First-principles data

DFT (PBEsol) run on Hf1 Ru1 Sc4 (space group P4/mmm, #123), tungsten atom occupying a scandium lattice site (13-fold site), 1 of 16 replaced finished: substitution energy = 1.61 eV
HSE06 hybrid DFT run on cesium strontium trifluoride (space group P4/mbm, #127) finished: calculated widest gap near the Fermi level = 8.434 eV, calculated gap between filled and empty levels = 8.434 eV